Calculated properties

When PdSn$_{4}$ deposited on Si(110) is calculated with r2SCAN with HSE06 band edges (remark: this method failed its lab check), the electron barrier is 0.73 eV and the hole barrier is 0.39 eV.
We ran r2SCAN+rVV10 with HSE06 band edges on I4/mmm WSi2(001) on P63/mmc BaNiO3(11-20) (remark: this method failed a lab check: a barrier's change between two metals on one substrate) and found that its electron barrier is 0.37 eV and its hole barrier is 2.83 eV.
When the Ti$_{5}$Si$_{3}$/Si interface with Ti$_{5}$Si$_{3}$(0001) ∥ Si(111) is calculated with r2SCAN meta-GGA (remark: an idealized interface; this method failed its lab check), the electron barrier is 0.50 eV and the hole barrier is 0.28 eV.
We ran r2SCAN with HSE06 band edges on TaRu deposited on AlSb(001) (remark: this method failed its lab check) and found that its electron barrier is 0.98 eV and its hole barrier is 0.59 eV.
When Ru deposited on AlAs(001) is calculated with r2SCAN with HSE06 band edges (remark: this method failed a lab check: a barrier's change between two contacts on one III–V crystal; this method failed a lab check: a barrier's change between two nitrides or other such compounds on Si or Ge), the electron barrier is 0.73 eV and the hole barrier is 1.26 eV.
We ran r2SCAN+rVV10 with HSE06 band edges on a L10 MnPt(101) contact on rhombohedral MoS$_{2}$(0001) (remark: this method failed a lab check: a barrier's change between two metals on one substrate) and found that its electron barrier is 0.60 eV and its hole barrier is 0.81 eV.
We ran r2SCAN with HSE06 band edges on Y$_{5}$Sn$_{3}$ deposited on 6H-SiC(000$\bar{1}$) (remark: this method failed its lab check) and found that its electron barrier is 1.26 eV and its hole barrier is 1.65 eV.
We ran r2SCAN with HSE06 band edges on ZrSi$_{2}$ deposited on Si(110), with segregated P (remark: this method failed its lab check) and found that its electron barrier is 0.40 eV and its hole barrier is 0.71 eV.
When HfC deposited on BAs(001) is calculated with r2SCAN with HSE06 band edges (remark: this method failed a lab check: a barrier's change between two contacts on one III–V crystal; this method failed a lab check: a barrier's change between two nitrides or other such compounds on Si or Ge), the electron barrier is 1.06 eV and the hole barrier is 0.70 eV.
When MgB$_{2}$ deposited on ZnO(10$\bar{1}$0) is calculated with r2SCAN with HSE06 band edges (remark: this method failed its lab check), the electron barrier is -0.05 eV and the hole barrier is 2.55 eV.
When ZnTiO$_{3}$(10$\bar{1}$4) (ilmenite type) covered by CuAu(101) is calculated with r2SCAN+rVV10 with HSE06 band edges, the electron barrier is 1.51 eV.
We ran r2SCAN+rVV10 with HSE06 band edges on a tetragonal Nb$_{3}$Si(110) contact on rhombohedral AlF$_{3}$(01$\bar{1}$2) (remark: this method failed a lab check: a barrier's change between two metals on one substrate) and found that its electron barrier is 3.24 eV and its hole barrier is 7.50 eV.
We ran r2SCAN with HSE06 band edges on Y5Sn3 on GaN(000-1) (remark: this method failed its lab check) and found that its electron barrier is 0.92 eV and its hole barrier is 2.23 eV.
When ZnF$_{2}$(110) (rutile type) covered by Al$_{3}$Sc(111) is calculated with r2SCAN+rVV10 with HSE06 band edges, the electron barrier is 0.99 eV.
When Y$_{2}$SiO$_{5}$(001) (X2 oxyorthosilicate type) covered by Re(0001) is calculated with r2SCAN+rVV10 with HSE06 band edges, the electron barrier is 2.80 eV.
When a hexagonal VB$_{2}$(10$\bar{1}$1) contact on orthorhombic MoO$_{3}$(100) is calculated with r2SCAN+rVV10 with HSE06 band edges (remark: this method failed a lab check: a barrier's change between two metals on one substrate), the electron barrier is 0.23 eV and the hole barrier is 2.98 eV.
We ran r2SCAN+rVV10 with HSE06 band edges on a L21 Co$_{2}$FeAl(100) contact on tetragonal Zn$_{3}$P$_{2}$(001) (remark: this method failed a lab check: a barrier's change between two metals on one substrate) and found that its electron barrier is 0.79 eV and its hole barrier is 0.38 eV.
We ran r2SCAN with HSE06 band edges on Rh$_{2}$Si deposited on Si(111), with segregated S (remark: this method failed its lab check) and found that its electron barrier is 0.47 eV and its hole barrier is 0.65 eV.
We ran r2SCAN+rVV10 with HSE06 band edges on P63/mmc Hf(0001) on P63/mmc MoTe2(0001) (remark: this method failed a lab check: a barrier's change between two metals on one substrate) and found that its electron barrier is 0.50 eV and its hole barrier is 0.71 eV.
When Ag on AlP(001) is calculated with r2SCAN with HSE06 band edges (remark: this method failed a lab check: a barrier's change between two contacts on one III–V crystal; this method failed a lab check: a barrier's change between two nitrides or other such compounds on Si or Ge), the electron barrier is 0.89 eV and the hole barrier is 1.37 eV.
We ran r2SCAN+rVV10 with HSE06 band edges on a tetragonal TiSb$_{2}$(110) contact on cubic Ba$_{2}$MgWO$_{6}$(111) (remark: this method failed a lab check: a barrier's change between two metals on one substrate) and found that its electron barrier is 1.34 eV and its hole barrier is 2.95 eV.
When V2B3 on CdSe(0001) is calculated with r2SCAN with HSE06 band edges (remark: this method failed its lab check), the electron barrier is -0.32 eV and the hole barrier is 1.73 eV.
We ran r2SCAN with HSE06 band edges on PtIn$_{2}$ deposited on β-Ga$_{2}$O$_{3}$(001) (remark: this method failed its lab check) and found that its electron barrier is 1.31 eV and its hole barrier is 2.87 eV.
We ran r2SCAN+rVV10 with HSE06 band edges on GeO$_{2}$(100) (rutile structure) covered by Pt(111) and found that its electron barrier is 0.07 eV.